Calculated properties

formula & symmetry & case & theory & remark & result \\
\hline
AgRh$_2$Sr$_6$ (11$\bar{2}$0) & P$\bar{3}$1m, no. 162 & 3.7 Å slab & r²SCAN & - & density of states within about 0.2 eV of the Fermi level 0.764 states/eV per atom \\
As$_2$HfTi$_2$Zr (100) & I4mm, no. 107 & 7.5 Å slab & HSE06 & - & work function 3.78 eV \\
Ag$_2$Cd$_2$Pt & Cm, no. 8 & - & PET-OMat-S (machine-learned potential) & - & bulk modulus 94 GPa \\
NbV$_2$ (10$\bar{1}$0) & P6$_3$/mmc, no. 194 & 8.7 Å slab & GGA-PBEsol & - & density of states within about 0.2 eV of the Fermi level 1.225 states/eV per atom \\
Ir$_2$La$_5$Zn$_5$ (100) & C2/m, no. 12 & 17.2 Å slab & r²SCAN+D3(BJ)-ATM & - & surface energy 1.10 J/m2 \\
CsCl-type CsH & Pm-3m & (110) surface, 10.5 Å film & r²SCAN & doubtful: the cell, or its vacuum, may be too small for this result & electron affinity 0.40 eV \\
thortveitite-type Ge$_2$O$_7$Sc$_2$ (110) & C2/m, no. 12 & 15.4 Å slab & GGA-PBEsol & - & ionization energy 7.32 eV \\
Al$_3$As$_5$Ga$_3$P & P1, no. 1 & neutral V$_{\mathrm{Al}}$ defect (site 1 of 3), 24 atoms/cell & r²SCAN & - & mean outward shift of the defect site's first shell of neighbours -0.021 Å; largest shift of a host atom 0.129 Å \\
SrMo4W2S8 & P-1 & - & r²SCAN & - & formation energy -1.00 eV/atom \\
Hf$_3$O$_{12}$SnZn$_4$ & P$\bar{1}$, no. 2 & - & MACE-MPA-0 (machine-learned potential) & - & shear modulus (Hill average) 83.00 GPa; Young's modulus (Hill average) 214.7 GPa; highest zone-centre vibration of the computed cell 733.0 cm⁻¹; Poisson's ratio (Hill average) 0.294; longitudinal speed of sound in a polycrystal 5.966 km/s; transverse speed of sound in a polycrystal 3.225 km/s \\
TaRh & P4/mmm & (101) surface, 18.2 Å film & GGA-PBEsol & - & surface energy 2.60 J/m2 \\
MoS$_2$Te$_2$Ti & P$\bar{6}$m2, no. 187 & neutral V$_{\mathrm{S}}$ defect, 24 atoms/cell & r²SCAN+D3(BJ) & - & mean outward shift of the defect site's first shell of neighbours 0.297 Å; largest shift of a host atom 1.399 Å \\
PtSe$_{10}$Sn$_2$V$_2$ & Cm, no. 8 & isolated sheet, 2 monolayers & r²SCAN+rVV10 & not the ground state & density of states within about 0.2 eV of the Fermi level 0.297 states/eV per atom; spin polarisation near the Fermi level 60.68 %; largest spin moment on one atom 1.448 μB \\
BaPdAs & P-6m2 & (11-20) surface, 8.6 Å film & HSE06 & - & calculated band gap 0.00 eV \\
O$_4$Sn$_2$Ti & P4$_2$/mbc, no. 135 & As$_{\mathrm{Ti}}$ defect, on 1 of 4 sublattice sites & HSE06 & doubtful: it includes the strain energy of another functional's geometry & substitution energy 7.38 eV \\
Na$_2$O$_2$Sr & P$\bar{3}$m1, no. 164 & Ba$_{\mathrm{Sr}}$ defect, on 1 of 6 sublattice sites & GGA-PBEsol & - & substitution energy 0.43 eV \\